{"formula": "(0001)-oriented crystalline SiO2 (α-quartz) with 9.7 geminal surface hydroxyls per nm²", "case": "Cl atom (bonded to Zr; one of 4 alike) of intact adsorbed ZrCl4, coverage = 0.70/nm2", "xc": "PBEsol ΔSCF on r²SCAN+rVV10 geometries", "remark": "its lab check passed, but had no case like this", "chlorine 2p3/2 ionisation energy referred to the adsorbate-free surface's vacuum level after calibration against a single measured line [eV]": 204.18}
{"formula": "orthorhombic SrAu2 intermetallic", "sg": "Imma, orthorhombic", "case": "r2SCAN-optimized geometry with lattice parameters a < b < c", "xc": "LAK", "mean Fermi velocity v_F [×10⁵ m/s]": 9.05}
{"formula": "solid Ag(C9H27Si4)(C11H20N2) (C9H27Si4 has SMILES C[Si](C)(C)[Si-]([Si](C)(C)C)[Si](C)(C)C, C11H20N2 has SMILES CC(C)(C)n1[c-][n+](C(C)(C)C)cc1)", "case": "molecular crystal, space group P21/c, 4 formula units per primitive cell", "xc": "rev-vdW-DF2", "volumetric mass density [g/cc]": 1.231, "cell edge length parallel to the unique axis [Å]": 16.524}
{"formula": "an O vacancy near the interface of amorphous HfO2 on amorphous InGaZn4O7", "case": "5.1 Å into the amorphous InGaZn4O7 from interface 2, at a site bonded to 2 Ga + 2 Zn", "xc": "TASK", "remark": "one site in one model; a metastable level in HSE06; the glass itself may hold the carrier; the defect moves or rebonds away from this site; the same calculation in HSE06 missed its lab check", "(+1/0) charge transition level above the VBM of amorphous InGaZn4O7 [eV]": 0.82}
{"formula": "surface reaction NH3* + Br* → NH2* + HBr* on the Si-terminated NbSi2(10-12) surface", "xc": "harmonic transition-state theory on rev-vdW-DF2", "remark": "this method missed its lab check on barriers", "log10 k_fwd (s⁻¹ per site, unit coverages) at 200 °C": 0.0, "log10 k_fwd (s⁻¹ per site, unit coverages) at 300 °C": 2.2, "log10 k_fwd (s⁻¹ per site, unit coverages) at 400 °C": 3.7, "log10(k_rev/s⁻¹) at 300 °C, per site at unit coverages": 8.7}
{"formula": "amorphous In-Ga-Zn oxide (In:Ga:Zn = 1:1:2)", "case": "O atom (neighbours Ga at 1.88 Å (which has 4 O), Zn at 1.94 Å (4 O), Zn at 2.03 Å (5 O), In at 2.26 Å (5 O)), defect-free, quenched sample 6", "xc": "HSE06 ΔSCF on r²SCAN geometries", "remark": "not checked against measurements; a learned potential made the glass", "O 1s chemical shift in binding energy, referenced to the average of all O sites in the defect-free film [eV]": 0.20}
{"formula": "cubic Al2Sc intermetallic", "sg": "Fd-3m, cubic", "case": "off-center substitutional C at the Al site", "xc": "r2SCAN meta-GGA", "remark": "not checked against measurements", "formation energy relative to the most stable C site in the extreme Al-rich limit, where a native defect has zero formation energy [eV]": 1.63, "formation energy relative to the most stable C site in the extreme Sc-rich limit, where a native defect has zero formation energy [eV]": 0.57, "defect formation energy relative to the lowest-energy C site, with chemical potentials halfway between their extremes [eV]": 1.10}
{"formula": "amorphous 2:2:1 indium-gallium-zinc oxide", "case": "Ga atom (bonded to 4 O; 3.43 Å from the defect) at interstitial H (charge -1; as a hydroxyl; nearest metals Ga at 2.7 Å, In at 2.7 Å, In at 2.8 Å, In at 2.9 Å and In at 3.1 Å)", "xc": "HSE06 on r²SCAN geometries", "remark": "such values missed their lab check; a learned potential made the glass; metals trap two of the electrons, and in HSE06 such forms are almost never as stable as charge +1", "⁷¹Ga QCC (C_Q) [MHz]": -14.8}
{"formula": "amorphous HfO2 surface with an OH density of 6.7 nm⁻²", "case": "reaction O-H* + Hf(NMe2)4 → O-Hf(NMe2)3* + HNMe2 (Hf(NMe2)4 = tetrakis(dimethylamido)hafnium) at a full inhibitor layer of (dimethylamino)trimethylsilane (bound by SiMe3(NMe2) + H* → SiC3H9* + C2H7N; 2.5 per nm²), less one molecule per cell,, 1.19 nm² supercell", "xc": "optB88-vdW//r²SCAN+rVV10", "remark": "not checked against measurements; one patch of a glass that a learned potential made", "reaction energy with the products still adsorbed, referenced to the separated reactants [eV]": -1.58, "net reaction energy with reactants and products at infinite separation [eV]": -1.53}
{"formula": "dissociative attachment process e + GeCl3Br → Cl⁻ + GeCl2Br in the gas phase", "xc": "ωB97M-V//ωB97X-D3(BJ)", "remark": "not checked against measurements", "reaction threshold energy from thermochemistry at 0 K [eV]": 0.14}
{"formula": "trigonal Ni2Ga3 intermetallic", "sg": "P-3m1, trigonal", "case": "grain-boundary-free, perfectly rough surfaces (p = 0), orientationally averaged", "xc": "r²SCAN + a Boltzmann size-effect model", "remark": "not checked against measurements; its bulk resistivity comes from a calculation that missed its lab check", "thin-film resistivity at 295 K and 5 nm thickness [uOhm cm]": 19.9, "thin-film resistivity at 295 K and 10 nm thickness [uOhm cm]": 13.9, "thin-film resistivity at 295 K and 20 nm thickness [uOhm cm]": 10.6, "thin-film resistivity at 295 K and 50 nm thickness [uOhm cm]": 8.39}
{"formula": "amorphous Si3N4 with 4.3 NH2 and 4.3 NH per nm²", "case": "reaction CoCp(CO)2 → Co(C5H5)(CO)* + CO (CoCp(CO)2 = dicarbonyl(cyclopentadienyl)cobalt), 1.16 nm² cell", "xc": "optB88-vdW//r²SCAN+rVV10", "remark": "not checked against measurements; its edge-sharing tetrahedra may be unusually reactive; one patch of a glass that a learned potential made; the slab has a lower form", "reaction energy with the products still adsorbed, referenced to the separated reactants [eV]": 0.38, "net reaction energy with reactants and products at infinite separation [eV]": 0.71, "desorption energy of the gaseous by-product [eV]": 0.33}
{"formula": "amorphous 2:1:2 indium-gallium-zinc oxide", "case": "In atom (neighbours O at 2.00, 2.06, 2.08 and 2.12 Å; nearest metal Ga at 3.15 Å; 2.1 Å from the defect) at an O vacancy (charge +2; the missing O was bonded to 3 In and 1 Zn; nearest metals In at 2.1 Å, Zn at 2.1 Å, In at 2.3 Å, In at 2.7 Å and In at 3.3 Å)", "xc": "HSE06 ΔSCF on r²SCAN geometries", "remark": "not checked against measurements; a learned potential made the glass; without the cell's charged background, about 0.2 eV higher per unit of positive charge", "In 3d chemical shift in binding energy, referenced to the average of all In sites in the defect-free film [eV]": 0.65}
{"formula": "rhombohedral-stacked WS2 bilayer in the AbA BcB configuration", "case": "0.5 GPa out-of-plane compression, bottom-to-top site notation, anions capitalized", "xc": "optB86b-vdW", "remark": "not checked against measurements; sensitive to the choice of valence shells", "distance from the top atomic plane of the lower layer to the bottom atomic plane of the upper layer [Å]": 3.006}
{"formula": "the reaction AlH2(CH2CHCH2)* → AlH2* + CH2CHCH2* on Al/Ir-terminated IrAl(110)", "xc": "rev-vdW-DF2", "remark": "this method missed its lab check; the barrier may be far too high, as the path may not begin at the reactant's lowest pose; an earlier saddle may be higher", "E_TS − E(gas-phase reactant) [eV]": -2.39}
{"formula": "an interstitial H2 molecule in amorphous Ga2O3", "xc": "r2SCAN meta-GGA", "remark": "a learned potential made the glass; not checked against measurements", "H2 dissociation barrier standard deviation (lowest single hop to M–H + OH, over sites next to voids, defect charge 0) [eV]": 0.34, "std. dev. among sites neighboring voids of the lowest single-hop E_a for H2 migration (charge 0) [eV]": 0.24}